First-principles data

At the DFT (r2SCAN) level, P on Ge's site next to interstitial O in zinc-blende SiGe in F-43m (an ordered alloy, charge -1, C2v symmetry, local vibrational mode: the 3rd highest of 8) shows a harm. freq. of 460 cm⁻¹ and a harmonic vibrational frequency (64-site supercell, single k-point) of 465 cm⁻¹.

At the RPBE//r²SCAN+rVV10 level, the etch step *AlF + *N + HF(g) + HF(g) → *AlF-F + *N-H + HF(g) (HF splitting its H-F bond over AlF and N, with a second HF as the proton's relay) on F/H-terminated AlN(10-10) (one F per surface Al, one H per surface N) (0.93 nm² cell) (remark: not checked against measurements; a higher saddle may lie on the way; the relay never takes the proton; the saddle covers only a later part of the step; the saddle covers only part of the step) shows a reverse activation barrier with respect to the adsorbed final state of 1.08 eV.

According to HSE06 on r²SCAN+rVV10 geometries, Ba-doped antipolar orthorhombic Pbca HfO2 with 6.25% Ba on the cation sites and 3.12% charge-compensating O vacancies on the O sites (clamped to the polar phase's (001) plane at +2% biaxial strain, in its own lowest orientation, one quasi-random Hf30Ba2O62 cell) (remark: not checked against measurements) has a relative energy (polar Pca2_1 film = 0) of -27.0 meV per formula unit.

At the r²SCAN on r²SCAN+rVV10 geometries level, 2H-WS2 (P63/mmc) with I on 2.08% of the S sites (7.7×10²⁰ cm⁻³) (bulk layered crystal, periodic array of neutral dopants, at the undoped r2SCAN+rVV10 lattice, no spin-orbit coupling) (remark: not checked against measurements; its carriers are neither clearly free nor bound) shows a VBM energy of the doped crystal relative to the pristine VBM, after alignment at the host cores of -0.020 eV, a valence-band-edge spectral weight after doping of 99 %, a VBM weight on I of 0.2 %, a conduction-band shift ΔEc relative to the undoped crystal, aligned at the host cores of -0.102 eV, a conduction-band-edge spectral weight after doping of 92 % and a fraction of the conduction band edge state on iodine of 2.5 %.

At the RPBE on r²SCAN geometries level, a Mg dopant on a Ta site (Mg_Ta) in Ta5N6 in P63/mcm (the lowest of the inequivalent sites) (remark: not checked against measurements) shows a dissolution energy of Mg with elemental bulk Mg and Ta as reference states of -1.24 eV.

At the LAK on r²SCAN geometries level, an O atom (bonded to 2 Ga and 1 Zn; 3.03 Å from the defect) at interstitial H (charge -1; as H on metal; nearest metals Ga at 1.6 Å, Zn at 2.1 Å, Ga at 2.9 Å, Zn at 3.0 Å and Zn at 3.3 Å) in non-crystalline Ga-Zn oxide of metal composition Ga:Zn = 1:1 (remark: such values missed their lab check; a learned potential made the glass; usually not the lowest form at this charge) shows a ¹⁷O NMR quadrupolar coupling parameter C_Q of 4.61 MHz.

According to DFT (r2SCAN), carbon at the coincidence-lattice interface of copper (111) with the (0001) face of β-phase Si3N4 (one solute atom per 0.50 nm², matched at 9:1 surface cells, rotated by 0°, Si3N4 strained by -0.3% and -0.3%) (remark: this method missed its lab check; an idealized interface, with no sites tried inside the Si3N4; the fracture surfaces are metastable; the conductor would break within itself first; holds only for this coverage, as the guest rebuilds the face; includes a transfer of charge that parted faces wouldn't have) has a Rice-Wang strengthening energy per solute atom (positive = strengthening, negative = embrittling), solute remaining on the Si3N4 surface of -0.88 eV and a ΔW_sep/A, solute on the Si3N4 fracture surface of -0.28 J/m².

At the dielectric-dependent r²SCAN hybrid on r²SCAN geometries level, Ga substituting for In at the In core of a 30° Shockley partial in InP (indium phosphide) in F-43m (Burgers vector 1/6⟨112⟩, line along ⟨110⟩, glide plane (111), core structure: glide set, with its core atoms paired along the line, one defect per 16.7 Å of line) (remark: the same calculation in r2SCAN missed its lab check in Si) shows a segregation energy to the dislocation for charge state 0, sign chosen so that positive means attraction of 0.15 eV.

At the r²SCAN+rVV10 level, the band of the antisymmetric Si-Cl stretch of Cl bonded to Si (one mode per cell) at the reacting site after the step N-H* + SiHCl3 → N-SiHCl2* + HCl on β-phase Si3N4 (0001) surface with areal densities of 6.0 NH2/nm² and 6.0 NH/nm² (1.5 nm² cell) (remark: the product may have lower forms) shows a ⟨d⟩ of the stretching bonds of 2.057 Å and a longitudinal Cartesian force constant between the bonded atoms of 13.6 eV/Å².

At the DFT (r2SCAN) level, a Ga atom (bonded to 5 O; 3.09 Å from the defect) at an O vacancy with two H 4.0 and 5.8 Å away (charge +2; as one H on metal and a hydroxyl; the missing O was bonded to 3 Ga; the metals nearest to the vacant site are Ga at 2.1 Å, Ga at 2.2 Å, Ga at 2.6 Å, Ga at 2.8 Å and Ga at 3.0 Å) in non-crystalline In-Ga oxide of metal composition In:Ga = 1:5 (remark: not checked against measurements; a learned potential made the glass; includes a lasting rearrangement of the glass; without the cell's charged background, about 0.2 eV higher per unit of positive charge; with the core hole its sign may differ) shows a Ga 1s binding energy shift in the initial-state approximation, relative to the Ga mean in the pristine film of 0.20 eV and an initial-state contribution to the Ga 1s binding energy shift, referenced to the same atom with no defect present of 0.17 eV.

At the r²SCAN+rVV10 on rescaled rev-vdW-DF2 geometries level, Rh in place of one Ru atom 2.3 Å below the stepped Ru(10-15) surface (remark: the same calculation in rev-vdW-DF2 missed its lab check on pure metals) shows a substitutional formation energy E_form (Rh supplied by solid rhodium, Ru removed to solid ruthenium) of 0.13 eV and a segregation energy E_seg with respect to the same type of site at a depth of 3.9 Å (negative if this site is favoured) of 0.15 eV.

According to harmonic transition-state theory on RPBE//rev-vdW-DF2, the reaction MoH2(cyclo[C(CHCH3)CHCHCHCH])(EtCp)* → MoH2(EtCp)* + cyclo[C(CHCH3)CHCHCHCH]* on Mo(110) (remark: an adsorbate's ring lies on the surface, and has nearly left its metal) has a decadic logarithm of the forward rate coefficient in s⁻¹ at 200 °C of 11.8, a decadic logarithm of the forward rate coefficient in s⁻¹ at 300 °C of 12.0 and a decadic logarithm of the forward rate coefficient in s⁻¹ at 400 °C of 12.2.